Computed values

Task: estimate the HISS result for a neutral V_{Sr} center in Sr2Mg4Sn3Bi in P-4m2 (30-atom simulation cell).
Answer: electronic density of states near the Fermi level (within about 0.4 eV) 0.224 states/eV per atom

Task: estimate the PBEsol result for a neutral V_{Mo} center (site 3 of 7) in W3Mo13 in Amm2 (32-atom simulation cell) (remark: doubtful).
Answer: electronic density of states near the Fermi level (within about 0.4 eV) 0.591 states/eV per atom

Q: What does r2SCAN give for ZrRuAl in P31m?
A: The electronic density of states near the Fermi level (within about 0.4 eV) is 0.651 states/eV per atom.

Task: estimate the r2SCAN result for Fe2Pd12ZnHg in I4/mmm.
Answer: electronic density of states near the Fermi level (within about 0.4 eV) 0.730 states/eV per atom, spin polarization ratio near the Fermi energy -23.58 %, largest atomic spin magnetic moment 3.500 Bohr magnetons and enthalpy of mixing ΔH_mix from the P4/mmm end members FePd6Zn and FePd6Hg 7.640 meV/atom

Q: What does HSE06 give for a neutral La_{Zn} center in La5ZnPb3 in P63/mcm (36-atom simulation cell)?
A: The electronic density of states near the Fermi level (within about 0.4 eV) is 0.905 states/eV per atom.

Task: estimate the LDA result for HfRuGa5 in P4/mmm.
Answer: electronic density of states near the Fermi level (within about 0.4 eV) 0.362 states/eV per atom

Task: estimate the LDA result for CrAl8 in I4/mmm.
Answer: electronic density of states near the Fermi level (within about 0.4 eV) 0.540 states/eV per atom, spin polarization ratio near the Fermi energy -2.57 % and largest atomic spin magnetic moment 2.284 Bohr magnetons

Q: What does r2SCAN give for a neutral Mn_{Pt} center in Nb2Mn3Pt in R-3m (24-atom simulation cell)?
A: The electronic density of states near the Fermi level (within about 0.4 eV) is 1.023 states/eV per atom, the spin polarization ratio near the Fermi energy is 4.65 % and the largest atomic spin magnetic moment is 2.470 Bohr magnetons.

Task: estimate the HSE06 result for Mn3SiC in I4/mcm.
Answer: electronic density of states near the Fermi level (within about 0.4 eV) 0.441 states/eV per atom, spin polarization ratio near the Fermi energy -18.77 % and largest atomic spin magnetic moment 3.550 Bohr magnetons

Q: What does rev-vdW-DF2 give for ScZr3N4 in Pm-3m?
A: The electronic density of states near the Fermi level (within about 0.4 eV) is 0.312 states/eV per atom.

Q: What does PBEsol give for an Y_{Sr} center in SrCaBi6 in P4/mmm (1-in-4 replacement) (remark: doubtful)?
A: The electronic density of states near the Fermi level (within about 0.4 eV) is 0.539 states/eV per atom.

Task: estimate the r2SCAN result for a substitutional K impurity at the Ti site in C54 Si$_{2}$Ti in Fddd, no. 70 (25% K-doped).
Answer: electronic density of states near the Fermi level (within about 0.4 eV) 0.474 states/eV per atom

Task: estimate the optB88-vdW result for Nb5Ru in C2/m.
Answer: electronic density of states near the Fermi level (within about 0.4 eV) 0.806 states/eV per atom

Q: What does PBEsol give for Pt2AuTe3 in P-3m1?
A: The electronic density of states near the Fermi level (within about 0.4 eV) is 0.398 states/eV per atom, the GH is 24.29 GPa, the VRH-averaged elastic modulus E is 66.19 GPa, the elastic tensor component C11 is 121.5 GPa, the elastic tensor component C12 is 57.92 GPa and the elastic tensor component C13 is 65.88 GPa.

Q: What does AM05 give for La8As3PSe4 in C2?
A: The electronic density of states near the Fermi level (within about 0.4 eV) is 0.419 states/eV per atom.

Q: What does PBEsol give for a neutral Au vacancy (4-fold site) in Sr2MgAu3Al4 in P-4m2 (30-atom cell)?
A: The electronic density of states near the Fermi level (within about 0.4 eV) is 0.508 states/eV per atom.

Task: estimate the OFR2 result for Zr2Ti2VN5 in R-3m (remark: doubtful: the cell's symmetry or starting geometry may have kept it from a lower structure).
Answer: electronic density of states near the Fermi level (within about 0.4 eV) 0.501 states/eV per atom

Task: estimate the PBEsol result for a neutral V_{Y} center in YAsTe in P4/nmm (48-atom simulation cell) (remark: doubtful: the cells may differ in a second way, such as a distortion that only some of them made, so their differences needn't come from the stated change).
Answer: electronic density of states near the Fermi level (within about 0.4 eV) 0.385 states/eV per atom

Q: What does WC give for TaNbMoP3 in P3m1?
A: The electronic density of states near the Fermi level (within about 0.4 eV) is 0.363 states/eV per atom.

Q: What does r²SCAN+D4 give for Ca8Bi5S in I-4?
A: The electronic density of states near the Fermi level (within about 0.4 eV) is 0.403 states/eV per atom.

Task: estimate the BEEF-vdW result for a neutral Te_{i} center in Cu6NbWTe8 in P-4m2 (32-atom simulation cell).
Answer: electronic density of states near the Fermi level (within about 0.4 eV) 0.314 states/eV per atom

Q: What does r²SCAN+rVV10 give for a neutral Te_{i} center in HfZrTa2Te8 in P-3m1 (36-atom simulation cell) (remark: doubtful: the cells may differ in a second way, such as a distortion that only some of them made, so their differences needn't come from the stated change)?
A: The electronic density of states near the Fermi level (within about 0.4 eV) is 0.386 states/eV per atom.

Task: estimate the BLYP result for LaCo5P3 in Cmcm.
Answer: electronic density of states near the Fermi level (within about 0.4 eV) 0.740 states/eV per atom

Q: What does HSE06 give for Ti2TaB6 in P-31m?
A: The electronic density of states near the Fermi level (within about 0.4 eV) is 0.187 states/eV per atom.